We ran PBEsol on r2SCAN geometries on Mo_Au in gold (space group Fm-3m, #225) and found that its atomic magnetic moment of molybdenum is 1.16 μB.
We ran r2SCAN on Mo diffusing interstitially in tantalum diboride (space group P6/mmm, #191) and found that its m_Mo, lowest-energy state is 0 μB, its defect-induced volume change upon relaxation, lowest-energy state is 27.9 Å3 and its d_min(Mo-B) in the lowest-energy configuration is 2.01 angstrom.